compound; symmetry; system; method; remark; result
α-cristobalite SiO2(101) with a single-silanol density of 4.9 nm⁻²; -; band of the O-H stretch of weakly hydrogen-bonded OH bonded to Si (one mode per cell) at the reacting site before the step Ta-O-H* + HfCl4 → Ta-O-HfCl3* + HCl (earlier: TaCl5 binds at O-H and loses Cl as HCl, then H2O replaces the grafted group's Cl with OH, releasing HCl (four times)), A_cell = 1.6 nm²; DFT-PBEsol; not checked against measurements; infrared intensity (per cell, field normal to the surface) 12 km/mol
ZB ZnO containing 8.33% lithium and 8.33% aluminum (cation basis); -; fully relaxed, single Zn40Li4Al4O48 SQS; HSE06 on r2SCAN+rVV10 geometries; not checked against measurements; "highest filled level relative to the wurtzite phase's (aligned at the anions) -0.15 eV; lowest empty level relative to the wurtzite phase's (aligned at the anions) -0.11 eV"
gas-phase oxidative addition Pt(CH3)2(cod) + SiH2Cl2 → Pt(SiH2Cl)(CH3)2(cod)Cl; -; cod: 1,5-cyclooctadiene; PW6B95-D3(BJ)//ωB97X-D3(BJ); the same calculation in ωB97M-V missed its lab check on transition metals' reaction enthalpies; reaction enthalpy at 298 K 17.7 kJ/mol
aqueous cleavage of the Si-N bond of Si(OPO(OH)2)(OH)2-NHSiH3 (a cluster model of nitride in phosphoric acid) by HF with H3PO4; -; associative route in 1 M pre-associated etchant with 3 extra explicit solvent waters, an alternative to the lowest-lying route located; LC-ωPBE-D3(BJ)/SMD//B3LYP-D4; "this method missed its lab check; ωB97M-V's Si-N barriers are far below those from measured etch rates"; Gibbs energy barrier at 25 °C (largest rise from the reactants or any minimum reached first) 32.1 kJ/mol
orthorhombic antipolar HfO2 (space group No. 61, Pbca) containing barium on 3.12% and tantalum on 6.25% of its cation sites; -; fully relaxed, single Hf29Ta2BaO64 SQS; DFT-PBEsol; not checked against measurements; energy relative to the polar Pca21 phase -17.0 meV per formula unit
otherwise clean AlN(11-20); -; reaction C2H5* + H* → C2H6(g) (recombinative desorption) at two bonded surface atoms (Al-C2H5 and N-H), 1.07 nm² cell; r2SCAN+rVV10; this method missed its lab check on barriers; activation barrier 1.53 eV
zinc-blende GaP; -; point defect As_Ga, charge -1, spin 1/2, about C3v symmetry, nucleus: Ga with 4 P at 2.35 to 2.37 Å, 3.14 Å from the atom with the most spin, mean of 3 alike; DD-PBE0 on HSE06 geometries; a mean over unlike nuclei or directions; net spin on the atom (in its Voronoi cell) 0.011 electrons
zinc-blende GaAs; F-43m; As on Ga's site next to Ga on As's site, charge -1, spin 1/2, about C3v symmetry, nucleus: As with 4 Ga at 2.45 to 2.46 Å, 3.93 Å from the atom with the most spin, mean of 6 alike; PBEsol on HSE06 geometries; this charge is never the stable one; net spin on the atom (in its Voronoi cell) 0.015 electrons
gaseous BHMe; -; name: hydrido(methyl)boron; binary-encounter-Bethe (BEB) theory on G0W0 levels//ωB97X-D3(BJ); this method missed its lab check; peak total electron-impact ionization cross section 5.86 Å²
baddeleyite (ZrO2); -; point defect C_i, net magnetization 1 μB (q = +3), 0 μB (q = +2), metastable geometry for q = +2; hybrid DFT (HSE06); "one charge is never the lowest (negative U); such values missed their lab check"; "relaxation energy (charge +3, from the geometry of charge +2) 1.81 eV; Huang Rhys factor (charge +3, from the geometry of charge +2) 39; effective phonon energy (charge +3, along the +3/+2 configuration coordinate) 43 meV; relaxation energy (charge +2, from the geometry of charge +3) 1.72 eV; Huang Rhys factor (charge +2, from the geometry of charge +3) 33; effective phonon energy (charge +2, along the +3/+2 configuration coordinate) 48 meV"
amorphous InGaZnO4 cooled from the melt at 270 K/ps; -; "In atom (neighbours O at 2.05, 2.06, 2.12, 2.27 and 2.33 Å; nearest metal In at 3.28 Å; 6.58 Å from the defect) at an O vacancy holding one H (charge 0; as H on metal; the missing O was bonded to 2 In and 1 Zn; nearest metals In at 2.0 Å, Zn at 2.1 Å, In at 2.6 Å, Ga at 3.2 Å and Ga at 3.3 Å)"; DFT (r2SCAN); "a learned potential made the glass; it may ionize in a larger cell; this form is never the stable one in HSE06"; "net s spin on the atom (in its PAW sphere) 0.010 electrons; net p spin on the atom (in its PAW sphere) 0.003 electrons; net d spin on the atom (in its PAW sphere) 0.000 electrons"
zinc-blende GaSb; -; point defect Pb_Ga; r2SCAN+rVV10; -; "Bader charge of the Pb atom (defect charge +1) 0.23 e; Bader charge of the Pb atom (defect charge 0) 0.28 e"
Ag adatom at a close-packed Al(100) step; -; -; transition-state theory on r2SCAN+rVV10; this method missed its lab check on barriers; "rate per path of descending the step by a hop (25 °C) 1.6 s⁻¹; rate per path of descending the step by a hop (100 °C) 480 s⁻¹; rate per path of descending the step by a hop (250 °C) 310000 s⁻¹; rate per path of descending the step by a hop (400 °C) 1.1e+07 s⁻¹"
interstitial H near the SiO2 interfaces with the +c and −c polar faces of 4H-SiC (interface model 3); -; 2.0 Å past interface 2 into amorphous SiO2 on the 4H-SiC(000-1) C face, bonds to 1 C when charged +1, to 1 C when charged -1; DFT (r2SCAN); "one site in one model; shallow levels aren't counted; includes a wider rearrangement of the stack; its depth differs with its charge"; "stable charge with the Fermi level at the VBM of 4H-SiC 1 e; stable charge with the Fermi level at the CBM of 4H-SiC -1 e"
Zr; P63/mmc; Cr migration by the interstitial mechanism; optB86b-vdW on r2SCAN geometries; the same calculation in r2SCAN missed its lab check; energy of the highest saddle above the substitutional guest 0.92 eV
amorphous indium-gallium oxide (1:2 In:Ga); -; "H atom (neighbours Ga at 1.68 Å (which has 3 O), Ga at 1.97 Å (4 O); nearest O at 2.64 and 2.72 Å) at an O vacancy holding two H (charge +2; as one H on metal and a hydroxyl; the missing O was bonded to 3 Ga; nearest metals Ga at 2.0 Å, Ga at 2.1 Å, Ga at 2.3 Å, Ga at 2.8 Å and Ga at 3.1 Å)"; HSE06 on r2SCAN geometries; "such values missed their lab check, which had only other elements; a learned potential made the glass"; "quadrupole coupling C_Q of ²H 0.063 MHz; field-gradient asymmetry η 0.18"